free-standing (110) slab of monoclinic (P21/c) Hf0.5Zr0.5O2 with 8 cation layers, layered order with Hf and Zr each on every other plane, no surface passivation | r2SCAN+rVV10 (remark: this method missed its lab check) | change from the bulk in the spacing between cation layers 7 and 8 (counted from the face with the higher vacuum level) -16.2 %
3C-SiC (space group F-43m) with 1.56% of the C atoms replaced by Bi (7.6×10²⁰ cm⁻³), periodic neutral impurities, r2SCAN lattice of the undoped host, spin-orbit coupling neglected | HSE06 on r2SCAN geometries (remark: not checked against measurements) | shift on doping of the lowest level into which the conduction band edge splits -0.420 eV | spectral weight of the lowest level into which the conduction band edge splits 31 % | shift on doping of the second-lowest level into which the conduction band edge splits 0.033 eV | spectral weight of the second-lowest level into which the conduction band edge splits 66 %
amorphous InGaZnO4 of low density (5.53 g/cm³), In atom (neighbours O at 2.03, 2.08, 2.18 and 2.23 Å; H at 1.94 Å; nearest metal In at 3.06 Å; 1.94 Å from the defect) at an O vacancy holding one H (charge +1; as H on metal; the missing O was bonded to 4 In; nearest metals In at 2.2 Å, In at 2.3 Å, In at 2.5 Å, In at 2.5 Å and Ga at 3.5 Å) | DFT-r2SCAN (remark: not checked against measurements; a learned potential made the glass; without the cell's charged background, about 0.2 eV higher per unit of positive charge; with the core hole its sign may differ) | initial-state In 1s binding-energy shift (relative to its element's mean in the defect-free film) 0.64 eV | initial-state In 1s binding-energy shift (relative to the same atom without the defect) 0.41 eV
*Si2H6 → *SiH3SiH2 + *H on N(CH3)2*-precovered Mo(110), 4.5 N(CH3)2* nm⁻², A = 1.12 nm² | RPBE//rev-vdW-DF2 (remark: the layer rearranges into a higher form than its reference, and a lower one may exist; an adsorbed state may be short-lived; the saddle is mainly another motion than the bond's breaking) | reverse activation barrier from the separately adsorbed products 2.65 eV
bare AlN(10-10) surface, surface Al atom (bonded to 3 N, and to Cl of the adsorbate; 0.1 Å below the adsorbate-free surface's top heavy atom) beside reacted BCl3 (split into BCl2 (on Al and N) and Cl (on Al)), surface coverage 1.08 nm⁻² | r2SCAN ΔSCF on r2SCAN+rVV10 geometries (remark: its lab check passed, but had no case like this; its calibration, in a metal, may not carry over; other products may be lower) | core-level Al 2p3/2 binding energy (from the vacuum level of the adsorbate-free surface, calibrated to one measured line) 79.32 eV
alpha-quartz SiO2 (P3221), F on O's site next to P on Si's site, charge -1, spin 1/2, about C1 symmetry, nucleus: Si with 3 O at 1.67 to 1.71 Å, 1 F at 1.69 Å and 1 P at 2.47 Å, 2.47 Å from the atom with the most spin | r2SCAN on HSE06 geometries (remark: this charge is never the stable one; the isotropic part lacks core polarization) | isotropic ²⁹Si hyperfine coupling a -529 MHz | axial ²⁹Si hyperfine coupling b (A∥ = a + 2b) -26.0 MHz
surface decomposition of Ni(CH2CHCH)* to Ni* + CH2CHCH* over Ni(111) | r2SCAN+rVV10//rev-vdW-DF2 (remark: the same calculation in rev-vdW-DF2 missed its lab check) | activation barrier from the adsorbed reactant 0.27 eV
rock-salt MgO, As_O, q = +1, S = 2/2, without phonon–carrier scattering, n_def = 1×10²⁰ cm⁻³ | PBEsol (partly with r2SCAN force constants) + T-matrix and Boltzmann transport (remark: the same calculation in r2SCAN missed its lab check on dopants that give free carriers; the defect's scattering is probably a little low; leaves out scattering by the defect's spin or reorientation) | mean phonon-defect scattering rate from the force-constant change alone (2 THz) 1.4 ns⁻¹ | mean phonon-defect scattering rate from the force-constant change alone (3 THz) 8.5 ns⁻¹ | mean phonon-defect scattering rate from the force-constant change alone (4 THz) 36 ns⁻¹ | mean phonon-defect scattering rate from the force-constant change alone (6 THz) 290 ns⁻¹ | mean phonon-defect scattering rate from the force-constant change alone (8 THz) 200 ns⁻¹ | mean phonon-defect scattering rate from the force-constant change alone (12 THz) 270 ns⁻¹
gas-phase dissociation Cu(acac) → Cu + acac, acac: acetylacetonato | PBE0-D3(BJ)//ωB97X-D3(BJ) (remark: not checked against measurements) | bond dissociation energy at 0 K 3.23 eV
hydroxyl-covered monoclinic HfO2(-111) with OH densities of 2.3 nm⁻² (terminal) and 2.3 nm⁻² (bridging), surface O atom (bonded to Hf, and to Si of the adsorbate; accepting an H bond from O; level with the adsorbate-free surface's top heavy atom) beside the adsorbed product of the step O-H* + SiPh(OMe)3 → O-SiPh(OMe)2* + MeOH, surface coverage 0.76 nm⁻² | PBEsol ΔSCF on r2SCAN+rVV10 geometries (remark: its lab check passed, but had no case like this; the product may have lower forms) | core-level O 1s binding energy (from the vacuum level of the adsorbate-free surface, calibrated to one measured line) 535.29 eV | core-level O 1s binding-energy shift (relative to the substrate's own line) -0.06 eV
B-O5Ta2, Cl_O, 4e site, 2-fold Ta coordination, ⟨d⟩ = 1.91 Å | r2SCAN with HSE06 band edges (remark: a further charge may be stable; this method missed its lab check) | highest stable charge 1 e | lowest stable charge 0.00 e
dissociation of adsorbed CHC into adsorbed C2 and H on Pt(111) | harmonic transition-state theory on RPBE//rev-vdW-DF2 | log10 of the forward rate constant in s⁻¹ (200 °C) -2.6 | log10 of the forward rate constant in s⁻¹ (300 °C) 0.2 | log10 of the forward rate constant in s⁻¹ (400 °C) 2.2 | log10 of the backward rate constant in s⁻¹ (300 °C, per site at unit coverages) 7.0
bilayer of WSSe (Se-W-S from the bottom) on WSSe (S-W-Se from the bottom) in AbA BaB stacking, stacking listed bottom to top, anions in uppercase | rev-vdW-DF2 (remark: not checked against measurements) | interlayer shear mode of rigid layers 17.3 cm-1 | interlayer breathing mode of rigid layers 28.3 cm-1
interfacial C at coincident Mo(001)/TiN(001), one solute atom per 0.79 nm², with TiN strained -0.7% and -0.7% to fit a 8:9 surface-cell match at 45° rotation | DFT-r2SCAN (remark: this method missed its lab check; an idealized interface, with no sites tried inside the TiN) | Rice-Wang change in the work of separation per solute atom (negative if embrittling) (solute on the Mo fracture surface) -0.54 eV | change in the work of separation per area (solute on the Mo fracture surface) -0.11 J/m²
Cl atom loss from gaseous BCl(PH3) to form B(PH3) | PBE0-D3(BJ)//ωB97X-D3(BJ) (remark: not checked against measurements; a ground state's spin is unsure; the neutral has a lower form) | bond dissociation energy at 0 K 4.65 eV
amorphous Si3N4 with 4.3 NH2 and 4.3 NH per nm², tetrakis(ethylmethylamido)hafnium adsorbed on a full inhibitor layer of acetylacetone (enol) (bound by Hacac + NH2* → C5H7O2* + NH3; 3.4 per nm²), 1.16 nm² cell | transition-state theory on ωB97M-V//r2SCAN+rVV10 (remark: not checked against measurements; one patch of a glass that a learned potential made; the slab has a lower form; with estimated vibrations) | log10 of the rate constant of molecular desorption in s⁻¹ (150 °C) 10.9 | log10 of the rate constant of molecular desorption in s⁻¹ (250 °C) 13.0
Cu(dmap)2 adsorbed on Al-terminated θ-CuAl2(001) precovered with 5.5 CH3 per nm², 1.83 nm² cell, dmap: 1-dimethylamino-2-propoxide | rev-vdW-DF2 (remark: this method missed its lab check on clean surfaces; the surface itself rearranges; the layer rearranges into a higher form than its reference, and a lower one may exist; it binds differently on the clean surface) | change in adsorption energy from the clean surface (positive if weaker) 0.97 eV
free-standing 2H-MoTe2 monolayer containing Ta_Mo beside V_Te | DFT-HSE06 (remark: such values missed their lab check) | transition level above valence band (+1/0) -0.12 eV | transition level below conduction band (+1/0) 1.69 eV | transition level relative to the vacuum level (+1/0) -5.34 eV | transition level above valence band (0/-1) 0.56 eV | transition level below conduction band (0/-1) 1.01 eV | transition level relative to the vacuum level (0/-1) -4.65 eV
diamond cubic Si (Fd-3m), Mg on Si's site, charge 0, C3v but nearly Td symmetry | HSE06 at r2SCAN's lattice | mean distance from Mg to 4 Si neighbours (for the defect's Mg, 64-site cell, one k-point) 2.567 Å
the gas-phase dissociative ionization e⁻ + GaMe2(SMe) → GaMe2⁺ + SMe + 2 e⁻ | B2GP-PLYP-D3(BJ)//ωB97X-D3(BJ) (remark: not checked against measurements) | thermochemical threshold energy at 0 K 9.46 eV
pristine free-standing hexagonal SiO2 bilayer with one Kr atom on it, permeation TS | HSE06-D3(BJ) on r2SCAN+rVV10 geometries | calculated gap between the filled and empty levels at Γ (in a periodic sheet of 84 atoms) 7.39 eV
amorphous In-Ga-Zn-O (In:Ga:Zn = 1:3:6), In atom (neighbours O at 2.06, 2.11, 2.13, 2.18 and 2.22 Å; nearest metal Zn at 2.99 Å; 3.53 Å from the defect) at an O vacancy (charge +1; the missing O was bonded to 3 In and 1 Zn; nearest metals In at 2.3 Å, Zn at 2.5 Å, In at 2.5 Å, In at 2.6 Å and In at 3.0 Å) | LAK on r2SCAN geometries (remark: a learned potential made the glass; it may ionize in a larger cell; this form is never the stable one in HSE06) | net s spin on the atom (in its PAW sphere) 0.003 electrons | net p spin on the atom (in its PAW sphere) -0.001 electrons | net d spin on the atom (in its PAW sphere) 0.000 electrons
amorphous In-Ga-Zn oxide (In:Ga:Zn = 2:1:1), O atom (neighbours Zn at 1.86 Å (which has 3 O), In at 2.19 Å (5 O), In at 2.28 Å (5 O), In at 2.47 Å (6 O); 3.86 Å from the defect) at an O vacancy (charge 0; the missing O was bonded to 3 In and 1 Ga; nearest metals In at 1.5 Å, In at 1.9 Å, Ga at 2.4 Å, In at 2.8 Å and Zn at 3.2 Å) | DFT-r2SCAN (remark: such values missed their lab check; a learned potential made the glass; includes a lasting rearrangement of the glass) | quadrupole coupling C_Q of ¹⁷O -1.90 MHz | field-gradient asymmetry η 0.77
the fourth transition state in the aqueous cleavage of the Si-N bond of Si(NHSiH3)(NH2)2-NHSiH3 (a cluster model of silicon nitride) by HF, 3 further explicit waters, etchant at 1 mol/L, associative path; at this point: Si-N breaks | B3LYP-D4/C-PCM | Si-N distance (bond to the leaving group) 2.621 Å | magnitude of the imaginary frequency 91 cm-1